Compound	Case	Functional	Remark	Result
O-doped Σ7 (321)[1̄11] symmetric tilt grain boundary in fcc Ir	on an Ir site in the boundary plane, one solute per 0.83 nm²	r²SCAN	this method missed its lab check; the solute relaxes over 1 Å off that site	segregation energy from a substitutional site in bulk Ir (negative if bound) -0.65 eV
Cl-segregated Ir(111)/TiN(001) coincidence interface	one solute per 1.02 nm² of interface, lattice-matched at 16:11 surface cells with a 4.3° twist, mismatch strain of 3.6% and 0.3% taken up by TiN	r²SCAN	not checked against measurements; an idealized interface, with no sites tried inside the TiN	segregation energy from a substitutional site in bulk Ir (negative if bound) (most stable site) -2.36 eV
Cl segregant at the Ta-terminated Ir(111)/WC-type TaN(0001) coincidence interface	solute occupying an Ir site 0.9 Å from the interface plane, one per 1.02 nm², surface cells matched 16:13, rotated by 13.9°, TaN strained 2.7% and 2.7%	r²SCAN	not checked against measurements; an idealized interface, with no sites tried inside the TaN	segregation energy from a substitutional site in bulk Ir (negative if bound) -1.29 eV
Mn at the Ir/SiO₂ coincidence phase boundary, (111) plane of Ir against the O-terminated (0001) plane of α-quartz SiO₂	solute occupying an Ir site 0.7 Å from the interface plane, one per 0.83 nm², surface cells matched 13:4, rotated by 13.9°, SiO₂ strained -0.4% and -0.4%	r²SCAN	not checked against measurements; an idealized interface, with no sites tried inside the SiO2; the partner has distorted; a lower, rearranged form isn't counted	segregation energy from a substitutional site in bulk Ir (negative if bound) -1.36 eV